Formula  Case  Theory  Remark  Result
clean rutile SnO<sub>2</sub>(110)  -  HSE06 ΔSCF on r2SCAN+rVV10 geometries  its lab check passed, but had no case like this; its calibration, in a metal, may not carry over  bulk-like Sn 3d5/2 binding energy at about 6 Å depth (vacuum-level reference, calibrated using one measured line) 493.20 eV
pristine RuAl (110) facet  Sn atom (bonded to 4 N, and to 2 Al and 2 Ru of the surface) of intact adsorbed Sn(NMe2)4, surface coverage 1.00 nm⁻²  PBEsol ΔSCF on r2SCAN+rVV10 geometries  its lab check passed, but had no case like this; partly dissociated, with a bond stretched by over 18%; its calibration, in a metal, may not carry over; at best metastable, as a reacted form is lower  Sn 3d5/2 core-level binding energy (CLBE, Fermi-level reference, aligned to one measured peak) 485.50 eV
amorphous In<sub>3</sub>GaZn<sub>2</sub>O<sub>8</sub> capped with amorphous Al<sub>2</sub>O<sub>3</sub>  added Sn atom (bonded to 6 O at 2.03 to 2.12 Å; 6.6 Å into the amorphous In3GaZn2O8 from the interface) at Sn on In's site with added H (charge +2; 7.1 Å into the amorphous In3GaZn2O8 from the interface) in a stack  r2SCAN ΔSCF on HSE06 geometries  atoms' shifts narrowly missed their lab check; one small model of the interface  XPS binding energy of Sn 3d5/2 from the valence-band edge of amorphous In<sub>3</sub>GaZn<sub>2</sub>O<sub>8</sub>, with single-line calibration to experiment 485.29 eV
adsorbate-free Ru (0001) facet  Sn atom (bonded to 3 Ru of the surface) of reacted SnCl4 (split into Sn (on Ru) and 4 × Cl (on Ru)), surface coverage 0.99 nm⁻²  RPBE ΔSCF on r2SCAN+rVV10 geometries  its lab check passed, but had no case like this; its calibration, in a metal, may not carry over; other products may be lower  Sn 3d5/2 core-level binding energy (CLBE, Fermi-level reference, aligned to one measured peak) 484.52 eV
gaseous tin tetraiodide (SnI4)  Sn atom (bonded to 4 I), isolated molecule  HSE06 ΔSCF on r2SCAN+rVV10 geometries  its calibration, in a metal, may not carry over  Sn 3d5/2 core ionization energy (vacuum-level reference, calibrated using one measured peak) 493.93 eV
adsorbate-free Ir (111) facet  Sn atom (in Cl3Sn; bonded to 3 Cl, and to Ir of the surface) of reacted SnCl4 (split into Cl3Sn (on Ir) and Cl (on Ir)), surface coverage 0.98 nm⁻²  RPBE ΔSCF on r2SCAN+rVV10 geometries  its lab check passed, but had no case like this; its calibration, in a metal, may not carry over; other products may be lower  Sn 3d5/2 core-level binding energy (CLBE, Fermi-level reference, aligned to one measured peak) 485.37 eV
α-cristobalite SiO<sub>2</sub>(101) with 4.9 Q³ silanols/nm²  Sn atom (in C6H20HfN3O3Sn; bonded to O and 3 N) of the adsorbed product of the step Hf-O-H* + Sn(NMe2)4 → Hf-O-Sn(NMe2)3* + HNMe2 (earlier: HfCl4 binds at O-H and loses Cl as HCl, then H2O replaces the grafted group's Cl with OH, releasing HCl (three times)), surface coverage 0.61 nm⁻²  HSE06 ΔSCF on r2SCAN+rVV10 geometries  its lab check passed, but had no case like this; its calibration, in a metal, may not carry over; the product may have lower forms  tin 3d5/2 ionisation energy referred to the adsorbate-free surface's vacuum level after calibration against a single measured line 492.52 eV
gaseous tin dichloride (SnCl2)  Sn atom (bonded to 2 Cl), free gas-phase molecule  RPBE ΔSCF on r2SCAN+rVV10 geometries  its calibration, in a metal, may not carry over  Sn 3d5/2 core ionization energy (vacuum-level reference, calibrated using one measured peak) 493.96 eV
gaseous tetrakis(dimethylamido)tin (Sn(NMe2)4)  Sn atom (bonded to 4 N), free gas-phase molecule  RPBE ΔSCF on r2SCAN+rVV10 geometries  its calibration, in a metal, may not carry over  Sn 3d5/2 core ionization energy (vacuum-level reference, calibrated using one measured peak) 491.32 eV
gaseous tetrakis(ethylmethylamido)tin (Sn(NEtMe)4)  Sn atom (bonded to 4 N), free gas-phase molecule  HSE06 ΔSCF on r2SCAN+rVV10 geometries  its calibration, in a metal, may not carry over  Sn 3d5/2 core ionization energy (vacuum-level reference, calibrated using one measured peak) 491.49 eV
adsorbate-free CoSi<sub>2</sub>(111) cut to expose an intact Si-Co-Si sandwich layer  Sn atom (in C6H18N3Sn; bonded to 3 N, and to Co and 2 Si of the surface) of reacted Sn(NMe2)4 (split into C6H18N3Sn (on Co and Si) and C2H6N (on Si)), surface coverage 0.91 nm⁻²  PBEsol ΔSCF on r2SCAN+rVV10 geometries  its lab check passed, but had no case like this; its calibration, in a metal, may not carry over; other products may be lower  Sn 3d5/2 core-level binding energy (CLBE, Fermi-level reference, aligned to one measured peak) 485.91 eV
amorphous InGaZnO<sub>4</sub> capped with amorphous Al<sub>2</sub>O<sub>3</sub>  added Sn atom (bonded to 5 O at 1.97 to 2.11 Å; 1.0 Å into the amorphous InGaZnO4 from the interface) at Sn on Ga's site with added H (charge +2; 0.5 Å into the amorphous InGaZnO4 from the interface) in a stack  HSE06 ΔSCF  atoms' shifts narrowly missed their lab check; one small model of the interface; includes a wider rearrangement of the stack; atoms move off their sites  XPS binding energy of Sn 3d5/2 from the valence-band edge of amorphous InGaZnO<sub>4</sub>, with single-line calibration to experiment 484.81 eV
NH<sub>2</sub>- and NH-covered beta-phase Si<sub>3</sub>N<sub>4</sub>(0001) (6.0 and 6.0 per nm², respectively)  Sn atom (bonded to 4 Cl, and to N of the surface) of intact adsorbed SnCl4, surface coverage 0.67 nm⁻²  HSE06 ΔSCF on r2SCAN+rVV10 geometries  its lab check passed, but had no case like this; its calibration, in a metal, may not carry over; less sure, as electrons probably drifted into a level that the hole pulls down  tin 3d5/2 ionisation energy referred to the adsorbate-free surface's vacuum level after calibration against a single measured line 491.94 eV
gaseous (tert-butyl)tris(dimethylamido)tin (Sn(tBu)(NMe2)3)  Sn atom (bonded to 3 N and C), isolated molecule  PBEsol ΔSCF on r2SCAN+rVV10 geometries  its calibration, in a metal, may not carry over  Sn 3d5/2 core ionization energy (vacuum-level reference, calibrated using one measured peak) 491.09 eV
amorphous InGaZnO4 with 6.9 OH per nm²  Sn atom (in C8H25N4Sn; bonded to 4 N, and to O of the surface) of reacted Sn(NMe2)4 (turned into C8H25N4Sn (with H from the slab, on Ga and O)), coverage 0.86 per nm²  r2SCAN ΔSCF on r2SCAN+rVV10 geometries  its lab check passed, but had no case like this; one small patch, and a learned potential made the glass; the surface is metastable, as it has a lower form; its calibration, in a metal, may not carry over; other products may be lower  tin 3d5/2 ionisation energy referred to the adsorbate-free surface's vacuum level after calibration against a single measured line 491.93 eV
gaseous tetraethyltin (SnEt4)  Sn atom (bonded to 4 C), free gas-phase molecule  RPBE ΔSCF on r2SCAN+rVV10 geometries  its calibration, in a metal, may not carry over  Sn 3d5/2 core ionization energy (vacuum-level reference, calibrated using one measured peak) 490.67 eV
bare Cu(111)  Sn atom (in ClSn; bonded to Cl, and to 3 Cu of the surface) of reacted SnCl4 (split into Cl2Sn (on Cu) and 2 × Cl (on Cu)), coverage 1.14 per nm²  PBEsol ΔSCF on r2SCAN+rVV10 geometries  its lab check passed, but had no case like this; its calibration, in a metal, may not carry over; other products may be lower  Sn 3d5/2 core-level binding energy (CLBE, Fermi-level reference, aligned to one measured peak) 485.59 eV
amorphous InGaZn<sub>4</sub>O<sub>7</sub> capped with amorphous Al<sub>2</sub>O<sub>3</sub>  added Sn atom (bonded to 5 O at 1.97 to 2.12 Å; 2.3 Å into the amorphous InGaZn4O7 from the interface) at Sn on Zn's site with added H (charge +3; 3.3 Å into the amorphous InGaZn4O7 from the interface) in a stack  HSE06 ΔSCF  atoms' shifts narrowly missed their lab check; one small model of the interface  XPS binding energy of Sn 3d5/2 from the valence-band edge of amorphous InGaZn<sub>4</sub>O<sub>7</sub>, with single-line calibration to experiment 485.68 eV
bare Si(100), with buckled dimers (p(2×2))  Sn atom (in Cl2Sn; bonded to 2 Cl, and to Si of the surface) of reacted SnCl4 (split into Cl2Sn (on Si) and 2 × Cl (on Si)), coverage 0.85 per nm²  PBEsol ΔSCF on r2SCAN+rVV10 geometries  its lab check passed, but had no case like this; its calibration, in a metal, may not carry over; other products may be lower; less sure, as electrons probably drifted into a level that the hole pulls down  tin 3d5/2 ionisation energy referred to the adsorbate-free surface's vacuum level after calibration against a single measured line 491.53 eV